low-density non-crystalline InGaZnO4 (mass density 5.53 g/cm³), interstitial H (charge 0; as H on metal; nearest metals Zn at 1.7 Å, Zn at 1.7 Å, Ga at 3.0 Å, Zn at 3.3 Å and In at 3.4 Å) by r2SCAN (remark: not checked against measurements; a learned potential made the glass; the structure isn't a minimum in HSE06; this form is never the stable one in HSE06) => square root of the second central moment of the full EPR spectrum due to In, Ga and H hyperfine interactions 11.5 mT, standard deviation of the full EPR spectrum due to In, Ga and H hyperfine splittings excluding the largest-contributing nucleus 4.4 mT, unpaired-spin participation ratio relative to the cell size (about 170 atoms) 0.058